With r2SCAN, we obtain for Tb2Au2In in P4/mbm a shear elastic modulus of 34 GPa and a Young's modulus of 90 GPa.